When the (100) surface of LiBeAs (space group P4/nmm) (14.9 Å thick film) is calculated with GGA-PBEsol, the surface energy per unit area is 0.69 J/m2.
We ran PET-OMAD-S (machine-learned potential) on the (010) surface of Ga4PAs2Sb (space group Cm) (10.3 Å thick film) and found that its surface energy per unit area is 0.62 J/m2.
We ran MACE-MPA-0 (machine-learned potential) on the (010) surface of Ta2O5 (space group Pmmn) (19.5 Å thick film) (remark: doubtful) and found that its surface energy per unit area is 0.69 J/m2.
We ran vdW-DF-cx on the (110) surface of TiCo2Al (space group P4/mmm) (6.2 Å thick film) (remark: doubtful: it includes the strain energy of another functional's geometry) and found that its surface energy per unit area is 2.36 J/m2.
When the (001) surface of pyrite-type MgF2 (7.5 Å thick film) is calculated with GGA-PBE, the surface energy per unit area is 0.73 J/m2.
When the (100) surface of CoNiB2 (space group Pmn2_1) (8.9 Å thick film) is calculated with GGA-PBEsol, the surface energy per unit area is 3.14 J/m2.
Measurements on SiC (hexagonal, P63mc) find a mean surface energy of 3 J/m². We ran GGA-PBE on the (10-10) surface of SiC (space group P6_3/mmc) (5.0 Å thick film) (remark: doubtful: it includes the strain energy of another functional's geometry) and found that its surface energy per unit area is 2.60 J/m2.
We ran GGA-PBE on the (001) surface of InTe (space group Fm-3m) (9.4 Å thick film) and found that its surface energy per unit area is 0.19 J/m2.
When the (11-20) surface of Ga2O3 (space group R-3) (10.2 Å film) is calculated with r2SCAN+D4 (remark: doubtful: the cell isn't fully relaxed), the surface energy per unit area is 1.55 J/m2.
When the (001) surface of cubic Ti2C (8.6 Å thick film) is calculated with GGA-PBEsol, the surface energy per unit area is 2.15 J/m2.
When the (010) surface of TaWGeSi3 (space group Amm2) (9.2 Å thick film) is calculated with GGA-PBE (remark: doubtful: it includes the strain energy of another functional's geometry), the surface energy per unit area is 2.13 J/m2.
Experimentally, Fe (Im-3m) has a mean surface energy of 1.95 J/m² (in ultra high vacuum or helium). We ran GGA-PBE on the (001) surface of alpha-Fe (12.7 Å thick film) and found that its surface energy per unit area is 2.57 J/m2.
When the (001) surface of NbWMo (space group Cmcm) (9.1 Å thick film) is calculated with GGA-PBE, the surface energy per unit area is 2.76 J/m2.
We ran r²SCAN on the (100) surface of CeAsS (space group P4/nmm) (3.9 Å thick film) (remark: doubtful: it includes the strain energy of another functional's geometry) and found that its surface energy per unit area is 0.63 J/m2.
When the (0001) surface of phenacite-type Ge3N4 (6.2 Å thick film) is calculated with SCAN (remark: doubtful: it includes the strain energy of another functional's geometry), the surface energy per unit area is 2.20 J/m2.
When the (100) surface of tetragonal SrHfO3 (space group I4/mcm) (11.6 Å thick film) is calculated with PET-OMAD-S (machine-learned potential), the surface energy per unit area is 1.25 J/m2.
When the (010) surface of C54 TiGe2 (6.4 Å thick film) is calculated with MACE-MPA-0 (machine-learned potential), the surface energy per unit area is 1.35 J/m2.
We ran SevenNet-l3i5 (machine-learned potential) on the (0001) surface of RuCo2 (space group P-3m1) (12.5 Å thick film) and found that its surface energy per unit area is 3.72 J/m2.
We ran LDA on the (10-10) surface of IrPd3 (space group P-3m1) (4.7 Å thick film) and found that its surface energy per unit area is 2.00 J/m2.
Measurements on Pb (Fm-3m) find a mean surface energy of 0.61 J/m². When the (10-10) surface of hcp Pb (14.9 Å thick film) is calculated with LDA, the surface energy per unit area is 0.46 J/m2.
When the (010) surface of TaNbP2 (space group Imm2) (8.4 Å film) is calculated with GGA-PBE, the surface energy per unit area is 2.73 J/m2.
We ran LDA+SOC on the (111) surface of AcH2 (space group Fm-3m) (6.7 Å thick film) and found that its surface energy per unit area is 0.76 J/m2.
We ran WC on the (110) surface of ZrPtGe (space group F-43m) (8.7 Å film) (remark: doubtful: it includes the strain energy of another functional's geometry) and found that its surface energy per unit area is 2.20 J/m2.
When the (10-10) surface of Ta2NbC3 (space group P-3m1) (5.4 Å thick film) is calculated with revPBE (remark: doubtful: it includes the strain energy of another functional's geometry), the surface energy per unit area is 3.24 J/m2.
When the (110) surface of MgWO4 (space group I4_1/amd) (4.8 Å thick film) is calculated with GGA-PBEsol, the surface energy per unit area is 0.57 J/m2.
When the (001) surface of MoP4 (space group C2/c) (8.1 Å thick film) is calculated with MACE-MPA-0 (machine-learned potential), the surface energy per unit area is 0.94 J/m2.
When Au (fcc, Fm-3m) is measured, the mean surface energy is 1.4 J/m² (solid surface tension). We ran EAM (force field) on the (110) surface of bcc Au (4.6 Å thick film) and found that its surface energy per unit area is 0.92 J/m2.
When the (110) surface of VTaC2 (space group P4/mmm) (8.6 Å thick film) is calculated with PET-OMAD-S (machine-learned potential), the surface energy per unit area is 1.42 J/m2.
We ran SevenNet-0 (machine-learned potential) on the (110) surface of HfSnO4 (space group C2/m) (11.3 Å thick film) and found that its surface energy per unit area is 0.83 J/m2.
We ran GGA-PBE on the (11-20) surface of In2GaAs3 (space group P3m1) (8.5 Å film) and found that its surface energy per unit area is 0.44 J/m2.
We ran GGA-PBEsol on the (100) surface of YNi2B2C (space group I4/mmm) (5.3 Å thick film) and found that its surface energy per unit area is 2.46 J/m2.
When the (010) surface of NbWGe2Si2 (space group Amm2) (4.7 Å thick film) is calculated with GGA-PBEsol (remark: doubtful: it includes the strain energy of another functional's geometry), the surface energy per unit area is 1.96 J/m2.